Computed values

Crystal; Case; Theory; Remark; Reaction barrier measured from the adsorbed reactant [eV]
the reaction CH3NC(CH3)(O)NCH3* → Me-amd* + O* on Ru(10-11); Me-amd: N,N'-dimethylacetamidinate; rev-vdW-DF2; this method missed its lab check; 0.41
the reaction CH2CH* → C2H2* + H* on Mo(321); -; rev-vdW-DF2; this method missed its lab check; 0.26